At the MACE-MPA-0+D3(BJ) (machine-learned potential) level, K2HfZrO6 (Cm) shows a Hill shear modulus of 42.91 GPa, an E_VRH of 112.5 GPa, a maximum phonon frequency at Γ (simulation cell) of 972.3 cm⁻¹, a mixing enthalpy with respect to C2/m KHfO₃ and C2/m KZrO₃ of -1.156 meV per atom, a Voigt-Reuss-Hill Poisson ratio ν_VRH of 0.311 and a longitudinal sound velocity vl (polycrystalline) of 5.565 km/s.

According to EAM (force field), Pt4NiCu4 (I4/mmm) has a Hill shear modulus of 48.47 GPa, an E_VRH of 133.8 GPa, a C11 of 273.7 GPa, a C12 of 116.9 GPa, a C13 of 168.0 GPa and a C33 of 217.4 GPa.

According to SevenNet-l3i5+D3(BJ) (machine-learned potential), Ba3Sr3TiO8 (C2/m) has a Hill shear modulus of 45.77 GPa, an E_VRH of 115.8 GPa, a maximum phonon frequency at Γ (simulation cell) of 533.8 cm⁻¹, a Voigt-Reuss-Hill Poisson ratio ν_VRH of 0.265, a longitudinal sound velocity vl (polycrystalline) of 5.334 km/s and a speed of sound (shear waves, polycrystal) of 3.018 km/s.

According to MACE-MPA-0 (machine-learned potential), Ga₃Fe₂ (P-3m1) has a Hill shear modulus of 48.81 GPa, an E_VRH of 127.2 GPa, a C11 of 167.0 GPa, a C12 of 93.13 GPa, a C13 of 48.85 GPa and a C33 of 256.8 GPa.

At the MACE-MPA-0 (machine-learned potential) level, Pt₃YAs (I4mm) shows a Hill shear modulus of 27.66 GPa, an E_VRH of 77.68 GPa, a C11 of 145.6 GPa, a C12 of 120.1 GPa, a C13 of 121.2 GPa and a C33 of 234.9 GPa.

According to PET-OMat-S (machine-learned potential), InRuSc (I4mm) has a Hill shear modulus of 57.67 GPa, an E_VRH of 147.7 GPa, a C11 of 182.8 GPa, a C12 of 89.36 GPa, a C13 of 85.90 GPa and a C33 of 133.9 GPa.

According to MACE-MPA-0 (machine-learned potential), Ir₄Cr₅ (I4/mmm) has a Hill shear modulus of 123.0 GPa, an E_VRH of 305.4 GPa, a C11 of 365.6 GPa, a C12 of 96.47 GPa, a C13 of 133.5 GPa and a C33 of 318.6 GPa.

At the MACE-MPA-0 (machine-learned potential) level, Sn₄AgAuNi₂ (C2/m) shows a Hill shear modulus of 31.80 GPa, an E_VRH of 83.92 GPa, a Voigt-Reuss-Hill Poisson ratio ν_VRH of 0.320, a longitudinal sound velocity vl (polycrystalline) of 3.629 km/s, a speed of sound (shear waves, polycrystal) of 1.869 km/s and an elastic Debye temperature θD of 227.8 K.